Calculations on Sr7AgCu24O32 [Cmmm, #65] with r2SCAN+U yield a density of 5.42 g/cm³, an energy above competing phases of 44 meV/atom and a states at Fermi level of 0.08 per eV per atom. With r²SCAN, we obtain for LaAg8Al7O16 [R-3m, #166] a density of 6.27 g/cm³, an energy above competing phases of 163 meV/atom and a cohesive energy of 5.10 eV/atom. With r²SCAN, we obtain for ZnTa2O6 [P-31m, #162] a formation energy of -2.7 eV per atom. Calculations on PdSnS [Pca21] with r²SCAN yield a formation energy of -0.5 eV per atom.